First-principles data

Task: estimate the r2SCAN result for a N<sub>O</sub> center (4-fold site) in alpha-lithium metaborate (1 out of 16).
Answer: ΔE<sub>sub</sub> 5.23 eV

Task: estimate the PBE+D3(BJ) result for a P<sub>Se</sub> center (site 3 of 3) in trigonal WMoSSe<sub>3</sub> (space group P3m1) (-2% biaxial strain in the (0001) plane, 1/12 doping).
Answer: ΔE<sub>sub</sub> 1.13 eV

Task: estimate the PBE result for a Zn<sub>Ni</sub> center (site 2 of 2) in monoclinic RuCoNi<sub>2</sub>Si<sub>8</sub> (space group P2/m) (1 out of 4).
Answer: ΔE<sub>sub</sub> 2.44 eV

Task: estimate the PET-OMat-S (machine-learned potential) result for an As<sub>Si</sub> center in tetragonal LaCu<sub>2</sub>Si<sub>2</sub> (space group I4/mmm) (1 out of 10).
Answer: ΔE<sub>sub</sub> -0.27 eV